Computed values

r²SCAN ΔSCF on r²SCAN+rVV10 geometries predicts that an O atom (in CHO2; bonded to C, and to Ta of the surface; one of 2 alike) of reacted HCOOH (split into CHO2 (on Ta) and H (on N)) on bare cubic TaN(100), distorted (coverage 0.65 per nm²) (remark: not checked against measurements; the thin slab distorts; the surface is metastable, as it has a lower form; the slab is probably too thin, so it may be 0.4 eV off; other products may be lower) has a core-level O 1s binding-energy shift (relative to O bonded to C in gaseous HCOOH, after adding the adsorbate-free surface's work function) of -2.97 eV, an initial-state part of the O 1s shift (relative to O bonded to C in gaseous HCOOH, after adding the adsorbate-free surface's work function) of 0.63 eV and a final-state (screening) part of the O 1s shift (relative to O bonded to C in gaseous HCOOH, after adding the adsorbate-free surface's work function) of -3.60 eV.
LAK ΔSCF on r²SCAN geometries predicts that an O atom (neighbours Ga at 1.86 Å (which has 4 O), Ga at 1.91 Å (4 O), Zn at 2.05 Å (4 O), Zn at 2.05 Å (4 O); 3.43 Å from the defect) at an O vacancy (charge +2; the missing O was bonded to 1 Ga and 2 Zn; nearest metals Zn at 2.5 Å, Zn at 2.5 Å, Ga at 2.9 Å, Ga at 3.1 Å and Ga at 3.4 Å) in a-GaZnO (Ga:Zn = 1:2) (remark: not checked against measurements; a learned potential made the glass; includes a lasting rearrangement of the glass; without the cell's charged background, about 0.2 eV higher per unit of positive charge) has a core-level O 1s binding-energy shift (relative to its element's mean in the defect-free film) of 0.69 eV.
LAK ΔSCF on r²SCAN geometries predicts that an O atom (neighbours Ga at 1.89 Å (which has 5 O), Zn at 2.20 Å (4 O), In at 2.20 Å (6 O), In at 2.21 Å (5 O), Zn at 2.47 Å (4 O); 2.78 Å from the defect) at an O vacancy holding one H (charge +1; as H on metal; the missing O was bonded to 2 In and 2 Zn; nearest metals Zn at 1.7 Å, Zn at 2.0 Å, In at 2.1 Å, In at 3.0 Å and In at 3.5 Å) in amorphous InGaZnO4 quenched at 270 K/ps (remark: not checked against measurements; a learned potential made the glass; without the cell's charged background, about 0.2 eV higher per unit of positive charge) has a core-level O 1s binding-energy shift (relative to its element's mean in the defect-free film) of 0.28 eV.
LAK ΔSCF on r²SCAN geometries gives an O atom (of a hydroxyl; neighbours Zn at 2.02 Å (which has 4 O), Ga at 2.03 Å (5 O), In at 2.30 Å (6 O); H at 0.971 Å; 0.97 Å from the defect) at interstitial H (charge +1; as a hydroxyl; nearest metals Ga at 2.4 Å, In at 2.5 Å, Ga at 2.5 Å, Zn at 2.6 Å and Ga at 2.9 Å) in a-In–Ga–Zn–O with cation ratio In:Ga:Zn = 2:2:1 (remark: a learned potential made the glass; without the cell's charged background, about 0.2 eV higher per unit of positive charge) a core-level O 1s binding-energy shift (relative to its element's mean in the defect-free film) of 1.96 eV.
LAK ΔSCF on r²SCAN geometries predicts that an O atom (neighbours In at 2.03 Å (which has 5 O), In at 2.03 Å (3 O), In at 2.12 Å (5 O); 2.92 Å from the defect) at an O vacancy holding one H (charge +1; as H on metal; the missing O was bonded to 1 In and 2 Zn; nearest metals In at 1.8 Å, Zn at 2.1 Å, Zn at 2.7 Å, In at 3.6 Å and In at 3.6 Å) in a-InZnO (In:Zn = 5:1) (remark: not checked against measurements; a learned potential made the glass; without the cell's charged background, about 0.2 eV higher per unit of positive charge) has a core-level O 1s binding-energy shift (relative to its element's mean in the defect-free film) of 0.53 eV.
PBEsol ΔSCF on HSE06 geometries gives an O atom (bonded to 3 Al at 1.74 to 1.84 Å; 2.8 Å from the defect's centre; 5.1 Å into the amorphous Al2O3 from the interface at the Ga face (0001) of Al0.25Ga0.75N) at an O vacancy (charge 0; 3.2 Å into the amorphous Al2O3 from the interface at the N face (000-1) of Al0.25Ga0.75N) in a stack of Al2O3/Al0.25Ga0.75N(0001) (remark: atoms' shifts narrowly missed their lab check; one small model of the interface; the glass has partly ordered) a core-level O 1s binding-energy shift (relative to the mean line inside the amorphous Al2O3 without the defect) of 0.13 eV, an initial-state part of the O 1s shift (relative to the mean line inside the amorphous Al2O3 without the defect) of 0.21 eV and a final-state (screening) part of the O 1s shift (relative to the mean line inside the amorphous Al2O3 without the defect) of -0.08 eV.
r²SCAN ΔSCF on r²SCAN+rVV10 geometries gives an O atom (bonded to C, and to Hf of the surface; accepting an H bond from O) of intact adsorbed acetylacetone (enol) on hydroxylated monoclinic HfO2(-111) surface (2.3 terminal OH/nm², 2.3 bridging OH/nm²) (coverage 0.76 per nm²) (remark: not checked against measurements; at best metastable, as a reacted form is lower; a bond of the surface opens) a core-level O 1s binding-energy shift (relative to O bonded to C in gaseous Hacac) of -1.06 eV, an initial-state part of the O 1s shift (relative to O bonded to C in gaseous Hacac) of 0.26 eV and a final-state (screening) part of the O 1s shift (relative to O bonded to C in gaseous Hacac) of -1.32 eV.
r²SCAN ΔSCF on HSE06 geometries predicts that an O atom (bonded to 1 Si at 1.64 Å and 1 As at 1.83 Å with an angle of 147°; bonded to the added As; at the Si/SiO2 interface at the channel's upper face) at a Si dangling bond (backed by two Si and one O) with As in place of the Si (charge 0; 0.5 Å into the Si from the Si/SiO2 interface at the channel's upper face) in a stack of HfO2/SiO2 on Si(001) (remark: atoms' shifts narrowly missed their lab check; one small model of the interface) has a core-level O 1s binding-energy shift (relative to the mean line inside the amorphous SiO2 on the channel's upper face without the defect) of -1.53 eV.
r²SCAN ΔSCF on HSE06 geometries predicts that an O atom (bonded to 3 Hf at 2.08 to 2.15 Å; 4.7 Å into the amorphous HfO2 from the interface) in a stack of HfO2 on GaAs(110) (remark: atoms' shifts narrowly missed their lab check; one small model of the interface) has a core-level O 1s binding-energy shift (relative to the mean line inside the amorphous HfO2) of -0.02 eV.
HSE06 ΔSCF on r²SCAN geometries predicts that a random atom in a-In–Ga–Zn–O with cation ratio In:Ga:Zn = 5:1:6 (defect-free) (remark: not checked against measurements; a learned potential made the glass) has a core-level O 1s binding-energy shift (relative to its element's mean in the defect-free film, mean over the 5 sites where it's bonded to 1 In and 3 Zn) of 0.14 eV, a core-level Zn 2p binding-energy shift (relative to its element's mean in the defect-free film, mean over 8 sites) of -0.06 eV, a core-level Zn 2p binding-energy shift (relative to its element's mean in the defect-free film, lowest of 8 sites) of -0.28 eV, a core-level Zn 2p binding-energy shift (relative to its element's mean in the defect-free film, highest of 8 sites) of 0.38 eV, a scatter (1σ) of the core-level Zn 2p binding-energy shift (over 8 sites) of 0.21 eV and a core-level Zn 2p binding-energy shift (relative to its element's mean in the defect-free film, mean over the 5 sites where it's bonded to 4 O) of -0.04 eV.
HSE06 ΔSCF on r²SCAN geometries predicts that the O atom (of those within 4 Å) whose 1s level changes most at interstitial H (charge -1) in a-In–Ga–Zn–O with cation ratio In:Ga:Zn = 5:1:3 (remark: not checked against measurements; a learned potential made the glass; without the cell's charged background, about 0.2 eV higher per unit of positive charge; some sites include a lasting rearrangement of the glass; most sites probably have a lower form) has a core-level O 1s binding-energy shift (relative to its element's mean in the defect-free film, mean over 16 sites) of -0.47 eV, a core-level O 1s binding-energy shift (relative to its element's mean in the defect-free film, lowest of 16 sites) of -0.98 eV, a core-level O 1s binding-energy shift (relative to its element's mean in the defect-free film, highest of 16 sites) of 0.43 eV, a core-level O 1s binding-energy shift (relative to its element's mean in the defect-free film, mean over the 3 sites where it's bonded to 2 In and 2 Zn) of -0.54 eV and a core-level O 1s binding-energy shift (relative to its element's mean in the defect-free film, mean over the 3 sites where it's bonded to 4 In) of -0.31 eV.
HSE06 ΔSCF on r²SCAN geometries predicts that an O atom (of a hydroxyl; neighbours Zn at 2.01 Å (which has 4 O), Zn at 2.03 Å (4 O), Zn at 2.10 Å (4 O); H at 0.977 Å; 0.98 Å from the defect) at interstitial H (charge -1; as a hydroxyl; nearest metals In at 2.3 Å, Zn at 2.4 Å, Zn at 2.5 Å, Zn at 2.5 Å and Zn at 2.6 Å) in a-InZnO (In:Zn = 1:5) (remark: a learned potential made the glass; metals trap two of the electrons, and in HSE06 such forms are almost never as stable as charge +1; without the cell's charged background, about 0.2 eV higher per unit of positive charge) has a core-level O 1s binding-energy shift (relative to its element's mean in the defect-free film) of 1.49 eV.
HSE06 ΔSCF on r²SCAN geometries predicts that a H interstitial (H_i) in Si2N2O (space group No. 36) (charge -1, atom: O with 2 Si at 1.61 to 1.66 Å, 2.2 Å from the defect) (remark: such values missed their lab check) has a core-level O 1s binding-energy shift (relative to the perfect crystal) of -1.49 eV.
PBEsol ΔSCF on HSE06 geometries predicts that an O atom (bonded to 2 Si at 1.64 Å with an angle of 157°; 1.6 Å from the defect's centre; 0.2 Å into the Si from the interface) at a Si dangling bond (backed by two Si and one O) (charge 0; spin moment 1 μB; 0.6 Å into the Si from the interface) in a stack of HfO2-on-silicon system with (001) substrate orientation (remark: atoms' shifts narrowly missed their lab check; one small model of the interface; the mean of any spin-split line) has a core-level O 1s binding-energy shift (relative to the same atom without the defect) of -0.11 eV.
HSE06 ΔSCF on r²SCAN geometries predicts that a Mg–S defect pair (MgSi–SO) in alpha-quartz SiO2 (charge +2, atom: O with 1 S at 1.60 Å and 1 Si at 1.72 Å, 1.5 Å from the defect) (remark: such values missed their lab check) has a core-level O 1s binding-energy shift (relative to the perfect crystal) of 2.80 eV.
PBEsol ΔSCF on HSE06 geometries predicts that an O atom (bonded to 4 La at 2.32 to 2.63 Å; 5.8 Å into the amorphous La2O3 from the interface) in a stack of amorphous HfO2 capped with amorphous La2O3 (remark: atoms' shifts narrowly missed their lab check; one small model of the interface) has a core-level O 1s binding-energy shift (relative to the mean line inside the amorphous La2O3) of 0.07 eV, an initial-state part of the O 1s shift (relative to the mean line inside the amorphous La2O3) of 0.05 eV and a final-state (screening) part of the O 1s shift (relative to the mean line inside the amorphous La2O3) of 0.02 eV.
HSE06 ΔSCF predicts that an O atom (bonded to 1 Si at 1.62 Å and 2 Sn at 2.10 to 2.19 Å; at the interface) in a stack of amorphous SiO2 on rutile SnO2(101) (remark: atoms' shifts narrowly missed their lab check; one small model of the interface) has a core-level O 1s binding-energy shift (relative to the mean line inside the rutile SnO2) of 0.76 eV.
r²SCAN ΔSCF gives an O atom (bonded to 1 Si at 1.65 Å and 2 Hf at 2.04 to 2.15 Å; bonded to the added Si; 4.6 Å into the amorphous HfO2 from the electrode's outer plane) at Si on Hf's site (3.2 Å into the amorphous HfO2 from the electrode's outer plane) in a stack of amorphous HfO2 layer between (001)-oriented Ti3AlC electrodes (remark: atoms' shifts narrowly missed their lab check; one small model of the interface; the stack's own moments are left out; the shift's zero is unsure by a few tenths of an eV) a core-level O 1s binding-energy shift (relative to the mean line 3 to 5.5 Å from the metal in the amorphous HfO2 without the defect) of 1.18 eV.
PBEsol ΔSCF on HSE06 geometries predicts that an O atom (bonded to 3 Hf at 2.02 to 2.21 Å; 2.0 Å from the defect's centre; 3.5 Å into the amorphous HfO2 from the interface) at an O vacancy (charge 0; 2.7 Å into the amorphous HfO2 from the interface) in a stack of amorphous SiO2 capped with amorphous HfO2 (remark: atoms' shifts narrowly missed their lab check; one small model of the interface) has a core-level O 1s binding-energy shift (relative to the same atom without the defect) of 0.15 eV, an initial-state part of the O 1s shift (relative to the same atom without the defect) of 0.32 eV and a final-state (screening) part of the O 1s shift (relative to the same atom without the defect) of -0.17 eV.
r²SCAN ΔSCF predicts that an O atom (neighbours Ga at 1.87 Å (which has 4 O), Zn at 2.19 Å (4 O), In at 2.31 Å (5 O), In at 2.35 Å (5 O); 2.79 Å from the defect) at an O vacancy (charge +2; the missing O was bonded to 3 In and 1 Zn; nearest metals In at 2.4 Å, In at 2.4 Å, In at 2.4 Å, Zn at 2.9 Å and In at 3.2 Å) in amorphous In-Ga-Zn oxide (In:Ga:Zn = 3:1:2) (remark: not checked against measurements; a learned potential made the glass; without the cell's charged background, about 0.2 eV higher per unit of positive charge) has a core-level O 1s binding-energy shift (relative to its element's mean in the defect-free film) of 0.27 eV.
LAK ΔSCF on r²SCAN geometries predicts that an O atom (neighbours Ga at 1.83 Å (which has 5 O), Ga at 1.88 Å (5 O), Zn at 1.93 Å (5 O); 3.88 Å from the defect) at interstitial H (charge -1; as H on metal; nearest metals Zn at 1.6 Å, Ga at 2.2 Å, Ga at 2.4 Å, Ga at 2.9 Å and Ga at 3.0 Å) in a-GaZnO (Ga:Zn = 1:1) (remark: not checked against measurements; a learned potential made the glass; usually not the lowest form at this charge; without the cell's charged background, about 0.2 eV higher per unit of positive charge) has a core-level O 1s binding-energy shift (relative to its element's mean in the defect-free film) of -0.90 eV.
r²SCAN ΔSCF on r²SCAN+rVV10 geometries predicts that an O atom (bonded to C, and to Ir of the surface) of intact adsorbed acetone on bare Ir(111) slab (coverage 0.98 per nm²) (remark: not checked against measurements) has a core-level O 1s binding-energy shift (relative to O bonded to C in gaseous acetone, after adding the adsorbate-free surface's work function) of -0.28 eV, an initial-state part of the O 1s shift (relative to O bonded to C in gaseous acetone, after adding the adsorbate-free surface's work function) of 3.15 eV and a final-state (screening) part of the O 1s shift (relative to O bonded to C in gaseous acetone, after adding the adsorbate-free surface's work function) of -3.43 eV.
LAK ΔSCF on r²SCAN geometries predicts that an O atom (bonded to 1 Al at 1.84 Å and 2 Hf at 2.02 to 2.15 Å; bonded to the added Al; 4.1 Å into the monoclinic HfO2(010) from the electrode's outer plane) at Al on Hf's site (3.3 Å into the monoclinic HfO2(010) from the electrode's outer plane) in a stack of monoclinic HfO2(010) sandwiched between TiN(001) electrodes with an excess of 3.7 O atoms/nm² (remark: atoms' shifts narrowly missed their lab check; one small model of the interface; the shift's zero is unsure by a few tenths of an eV) has a core-level O 1s binding-energy shift (relative to the mean line 3 to 5.5 Å from the metal in the monoclinic HfO2(010) without the defect) of -0.37 eV.
r²SCAN ΔSCF gives substitutional Ge on the Ti site (GeTi) in anatase TiO2 (charge 0, atom: O with 1 Ge at 1.89 Å and 2 Ti at 1.92 to 2.03 Å, 1.9 Å from the defect) (remark: such values missed their lab check) a core-level O 1s binding-energy shift (relative to the perfect crystal) of 0.10 eV, an initial-state part of the O 1s shift (relative to the perfect crystal) of -0.04 eV and a final-state (screening) part of the O 1s shift (relative to the perfect crystal) of 0.14 eV.
HSE06 ΔSCF on r²SCAN geometries gives an O atom (neighbours Ga at 1.83 Å (which has 4 O), Ga at 1.87 Å (5 O), Ga at 2.01 Å (6 O)) in a-In–Ga–Zn–O with cation ratio In:Ga:Zn = 1:4:1 (defect-free, quenched sample 2) (remark: not checked against measurements; a learned potential made the glass) a core-level O 1s binding-energy shift (relative to its element's mean in the defect-free film) of -0.21 eV.
PBEsol ΔSCF on HSE06 geometries predicts that an O atom (bonded to 2 Si at 1.57 to 1.81 Å with an angle of 153°; 0.0 Å from the defect's centre; 3.1 Å into the amorphous SiO2 from the interface) at an O dangling bond (backed by one Si) (charge -1; 3.1 Å into the amorphous SiO2 from the interface) in a stack of SiO2 on Si(001) (model 4) (remark: atoms' shifts narrowly missed their lab check; one small model of the interface) has a core-level O 1s binding-energy shift (relative to the mean line inside the amorphous SiO2 without the defect) of -2.38 eV, an initial-state part of the O 1s shift (relative to the mean line inside the amorphous SiO2 without the defect) of -1.90 eV and a final-state (screening) part of the O 1s shift (relative to the mean line inside the amorphous SiO2 without the defect) of -0.48 eV.
PBEsol ΔSCF on r²SCAN geometries predicts that a vacancy–H defect pair (V_La–H_i) in hexagonal La2O3 (charge -2, atom: O with 1 H at 0.97 Å and 3 La at 2.52 to 2.55 Å, 1.0 Å from the defect) (remark: such values missed their lab check) has a core-level O 1s binding-energy shift (relative to the same site in the perfect crystal) of 1.66 eV and a core-level O 1s binding-energy shift (relative to the mean over O's sites in the perfect crystal) of 1.79 eV.
RPBE ΔSCF on r²SCAN+rVV10 geometries gives an O atom (bonded to O, and to 2 Ru of the surface) of intact adsorbed O3 on (2×2)-O/Ru(0001) (0.25 ML, hcp hollow) (coverage 0.99 per nm²) (remark: not checked against measurements; at best metastable, as a reacted form is lower) a core-level O 1s binding-energy shift (relative to O bonded to O in gaseous O3, after adding the adsorbate-free surface's work function) of -5.34 eV.
r²SCAN ΔSCF gives a C–O defect pair (C_N–O_i) in beta-Si3N4 (charge -1, on the N site with 3 Si at 1.73 to 1.74 Å, atom: O with 1 C at 1.49 Å and 1 Si at 1.87 Å, part of the defect) (remark: such values missed their lab check) a core-level O 1s binding-energy shift (relative to O on N's site at charge +1) of -4.36 eV, an initial-state part of the O 1s shift (relative to O on N's site at charge +1) of -4.03 eV and a final-state (screening) part of the O 1s shift (relative to O on N's site at charge +1) of -0.33 eV.
r²SCAN ΔSCF predicts that an O atom (bonded to 3 Ti at 2.17 to 2.27 Å and 2 Zr at 2.18 to 2.43 Å; 3.3 Å from the defect's centre; 1.4 Å outside the electrode's outer plane that the polarization points away from) at Cl on O's site (1.6 Å into the orthorhombic Hf0.5Zr0.5O2 from the electrode's outer plane that the polarization points away from) in a stack of TiN(111)/orthorhombic Hf0.5Zr0.5O2/TiN(111) stack with 5.6 additional O atoms per nm² (remark: atoms' shifts narrowly missed their lab check; one small model of the interface; the oxide has a head-to-head domain wall) has a core-level O 1s binding-energy shift (relative to the same atom without the defect) of 0.26 eV.
PBEsol ΔSCF on r²SCAN+rVV10 geometries gives an O atom (bonded to C, and to Al of the surface) of intact adsorbed HCOOH on pristine AlN(10-10) (coverage 1.08 per nm²) (remark: not checked against measurements; at best metastable, as a reacted form is lower) a core-level O 1s binding-energy shift (relative to O bonded to C in gaseous HCOOH) of -3.39 eV.
LAK ΔSCF on r²SCAN geometries predicts that an O atom (bonded to 4 Hf at 2.11 to 2.27 Å; 3.3 Å into the amorphous HfO2 from the electrode's outer plane) in a stack of HfO2 (amorphous) between the (0001) faces of two ruthenium electrodes (remark: atoms' shifts narrowly missed their lab check; one small model of the interface; the stack has a lower, rebuilt form; the shift's zero is unsure by a few tenths of an eV) has a core-level O 1s binding-energy shift (relative to the mean line 3 to 5.5 Å from the metal in the amorphous HfO2) of 0.11 eV.